Simulation summary

amorphous In-Ga-Zn oxide (In:Ga:Zn = 4:1:1), O atom (bonded to 2 In, 1 Ga and 1 Zn; 2.78 Å from the defect) at an O vacancy holding one H (charge +1; as H on metal; the missing O was bonded to 2 In, 1 Ga and 1 Zn; nearest metals In at 2.1 Å, Ga at 2.1 Å, In at 2.2 Å, Zn at 2.4 Å and Zn at 3.4 Å)
functional: LAK on r²SCAN geometries
remark: such values missed their lab check; a learned potential made the glass; the sign means little, as η is near 1
¹⁷O quadrupolar coupling constant C_Q: -2.30 MHz

InGaZnO4 quenched into the amorphous state at 3 K ps⁻¹, O atom (bonded to 2 In, 1 Ga and 1 Zn at 1.83 to 2.26 Å), pristine structure from quench run 2
functional: LAK on r²SCAN geometries
remark: such values missed their lab check; a learned potential made the glass
¹⁷O quadrupolar coupling constant C_Q: 3.68 MHz

amorphous 3:1:2 indium-gallium-zinc oxide, O atom (bonded to 3 In and 1 Zn; 3.12 Å from the defect) at interstitial H (charge -1; as a hydroxyl; nearest metals Zn at 2.3 Å, Ga at 2.4 Å, Zn at 2.7 Å, In at 2.8 Å and Ga at 2.8 Å)
functional: r²SCAN
remark: such values missed their lab check; a learned potential made the glass; it may ionize in a larger cell; metals trap two of the electrons, and in HSE06 such forms are almost never as stable as charge +1; includes a lasting rearrangement of the glass
¹⁷O quadrupolar coupling constant C_Q: 2.14 MHz
asymmetry parameter η of the electric field gradient tensor: 0.66

amorphous 3:2:1 indium-gallium-zinc oxide, O atom (bonded to 3 In and 1 Ga; 2.51 Å from the defect) at interstitial H (charge +1; as a hydroxyl; nearest metals Ga at 2.4 Å, In at 2.6 Å, In at 2.9 Å, In at 2.9 Å and In at 3.1 Å)
functional: r²SCAN
remark: such values missed their lab check; a learned potential made the glass; includes a lasting rearrangement of the glass
¹⁷O quadrupolar coupling constant C_Q: 2.29 MHz
asymmetry parameter η of the electric field gradient tensor: 0.63

amorphous In-Ga-Zn oxide (In:Ga:Zn = 1:1:4), O atom (bonded to 4 Zn; 3.64 Å from the defect) at an O vacancy holding two H (charge +2; as one H on metal and a hydroxyl; the missing O was bonded to 1 Ga and 2 Zn; nearest metals Ga at 1.8 Å, Zn at 1.9 Å, Zn at 2.9 Å, Ga at 3.3 Å and Zn at 3.4 Å)
functional: HSE06 on r²SCAN geometries
remark: such values missed their lab check; a learned potential made the glass
¹⁷O quadrupolar coupling constant C_Q: 2.47 MHz

amorphous In-Ga-Zn oxide (In:Ga:Zn = 1:3:2), O atom (bonded to 3 Ga at 1.86 to 1.89 Å) (the higher in coupling of 2 such), defect-free, quenched sample 4
functional: LAK on r²SCAN geometries
remark: such values missed their lab check; a learned potential made the glass
¹⁷O quadrupolar coupling constant C_Q: 5.83 MHz

amorphous In-Ga-Zn oxide (In:Ga:Zn = 4:2:3), O atom (bonded to 1 Ga and 2 Zn; to 1 In, 1 Ga and 2 Zn without the defect; 3.01 Å from the defect) at an O vacancy (charge +2; the missing O was bonded to 1 In, 2 Ga and 1 Zn; nearest metals In at 2.2 Å, Ga at 2.2 Å, Ga at 2.4 Å, Zn at 3.1 Å and Ga at 3.2 Å)
functional: LAK on r²SCAN geometries
remark: such values missed their lab check; a learned potential made the glass; the structure isn't a minimum in HSE06
¹⁷O quadrupolar coupling constant C_Q: 3.53 MHz

amorphous 2:1:2 indium-gallium-zinc oxide, O atom (bonded to 3 In and 1 Zn; 3.19 Å from the defect) at an O vacancy holding two H (charge 0; as two H on metals; the missing O was bonded to 1 In, 1 Ga and 2 Zn; nearest metals Zn at 2.0 Å, Zn at 2.0 Å, Ga at 2.5 Å, In at 2.8 Å and Zn at 3.1 Å)
functional: HSE06 on r²SCAN geometries
remark: such values missed their lab check; a learned potential made the glass; includes a lasting rearrangement of the glass; the sign means little, as η is near 1
¹⁷O quadrupolar coupling constant C_Q: -3.85 MHz